Simulation summary

| Compound | System | Method | Remark | Thermochemical reaction threshold ΔE(0 K) [eV] |
|---|---|---|---|---|
| the gas-phase dissociative ionization e⁻ + PGMEA → CH3OCH2CH(CH3)OCO⁺ (as loosely held pieces) + CH3 + 2 e⁻ | parent molecule: 1-methoxy-2-propyl acetate | CCSD(T)//ωB97X-D3(BJ) | - | 9.88 |
| gas-phase dissociative electron attachment e⁻ + As(NHMe)3 → As(NHMe)2⁻ + NHMe | - | r2SCAN-D4//ωB97X-D3(BJ) | not checked against measurements | 1.79 |